Calculated properties

Compound	Space group	System	Method	Remark	Formation energy [eV]
Pd1 Rh2 Si2	P4/mbm	neutral Si on the Rh site, 30-atom cell, from the pure elements	PBEsol	-	2.79
Pd12 Sr1	Immm	neutral Pd vacancy (site 1 of 3), 26-atom cell, Pd-rich	HSE06	doubtful: it includes the strain energy of another functional's geometry	1.23
Ga2 Mg5 Rh4	P-1	neutral Ga vacancy, 33-atom cell, from the pure elements	HSE06	doubtful: it includes the strain energy of another functional's geometry	3.03
At1 Fr1 Mn1 O6	P312	neutral Fr interstitial, 27-atom cell, from the pure elements	HSE06	not the ground state; doubtful: it includes the strain energy of another functional's geometry	-1.71
Al1 Ga5 N1 P5	Pm	neutral Ga vacancy (site 5 of 5), 24-atom cell, from the pure elements	PBEsol+D3(BJ)	doubtful: it includes the strain energy of another functional's geometry	4.36
LaMnGe	P4/nmm	neutral Ge vacancy, 24-atom cell, from the pure elements	PBEsol	-	3.37
Fe2 Pd1	Fd-3m	neutral Pd on the Fe site, 24-atom cell, Pd-rich	PBEsol	-	0.55
La3 Pd12 Ti1	P4/mmm	neutral Pd vacancy (site 3 of 5), 32-atom cell, from the pure elements	AM05	doubtful: it includes the strain energy of another functional's geometry	1.68
ordered Mg0.5Zn0.5O	P2/m	neutral interstitial F, 32-atom cell, from the pure elements	r2SCAN	-	2.46
Cu7Al	Fm-3m	neutral H interstitial, 32-atom cell, Al-rich	WC	doubtful: it includes the strain energy of another functional's geometry	0.37
Al1 Li1 Se2	I-42d	neutral Al vacancy, 32-atom cell, from the pure elements	PBEsol	-	4.84
ordered Si0.5Ge0.25Sn0.25	Ama2	neutral Si vacancy (next to 1 Ge and 3 Si), 32-atom cell, from the pure elements	r²SCAN+SOC	doubtful: it includes the strain energy of another functional's geometry	-0.20
HfRhAs	Pnma	neutral B interstitial, 24-atom cell, from the pure elements	HSE06	doubtful: it includes the strain energy of another functional's geometry	2.89
Mn3 O6 W1	R-3	neutral Mn interstitial, 40-atom cell, from the pure elements	BEEF-vdW	not the ground state; doubtful: it includes the strain energy of another functional's geometry	3.09
As1 O6 Sb1 Sr1	P312	neutral O interstitial, 27-atom cell, from the pure elements	PBEsol	-	1.36
Cu2 F2 H3 K1 O8 P2	C2/m	neutral O vacancy (site 1 of 3), 36-atom cell, from the pure elements	SevenNet-l3i5 (machine-learned potential)	-	3.25
HfSn3S6Se2	P3m1	neutral Sn interstitial, 36-atom cell, from the pure elements	PET-OMat-S+D3(BJ) (machine-learned potential)	-	0.03
Al5 Co2 Ir1 Ni2	P4mm	neutral Ni vacancy (next to 8 Al, 2 Co and 4 Ni), 40-atom cell, from the pure elements	PBEsol	-	1.35
TiMnAl2	P4/mmm	neutral Ti vacancy, 32-atom cell, from the pure elements	r2SCAN	-	1.79
As3 Ga1 In5 Sb3	Cm	neutral Ga interstitial, 36-atom cell, from the pure elements	BEEF-vdW	doubtful: it includes the strain energy of another functional's geometry	1.20
Al7 Cu5 Zr1	C2	neutral Al on the Cu site (next to 6 Al and 4 Cu), 26-atom cell, from the pure elements	r²SCAN+D3(BJ)	doubtful: it includes the strain energy of another functional's geometry	0.54
Al3 Cu1 Ti2	P3m1	neutral Al on the Ti site (next to 3 Al, 3 Cu and 6 Ti), 24-atom cell, from the pure elements	MACE-MPA-0 (machine-learned potential)	-	-0.51
Ca1 H4 K1 Rb1	I4mm	neutral H vacancy (site 3 of 3), 35-atom cell, from the pure elements	PET-OMat-S (machine-learned potential)	-	1.10
Sc2Ag3	I4/mmm	neutral Sc vacancy, 25-atom cell, Sc-rich	r²SCAN+D3(BJ)-ATM+SOC	doubtful: it includes the strain energy of another functional's geometry	2.38
C4 Ge1 Si4 Sn1	Cm	neutral C on the Si site (4-fold site), 30-atom cell, from the pure elements	LDA	doubtful: it includes the strain energy of another functional's geometry	4.13
Co1 Ti2 W1	P4/mmm	neutral Co vacancy, 32-atom cell, from the pure elements	MACE-MPA-0 (machine-learned potential)	-	2.06
Br6 Na1 Rb2 Sc1	I4/m	neutral interstitial H, 30-atom cell, from the pure elements	GAM	doubtful: it includes the strain energy of another functional's geometry	2.41
Hf2V3Co	R-3m	neutral Co vacancy, 24-atom cell, from the pure elements	SevenNet-0 (machine-learned potential)	-	2.55
Mo5 V3	Im-3m	neutral Mo vacancy (next to 8 Mo), 32-atom cell, Mo-rich	HSE06	doubtful: it includes the strain energy of another functional's geometry	4.34
Ag1 In1 Sr6	C2/m	neutral In interstitial, 32-atom cell, from the pure elements	HSE06	doubtful: it includes the strain energy of another functional's geometry	-0.42
Au2 Ba1 Ga1 Si1	P4/nmm	neutral Ba vacancy, 30-atom cell, from the pure elements	OFR2	doubtful: it includes the strain energy of another functional's geometry	3.73
Ni2 O7 Y2	Fd-3m	neutral Y vacancy, 44-atom cell, from the pure elements	optPBE-vdW	doubtful: it includes the strain energy of another functional's geometry	12.93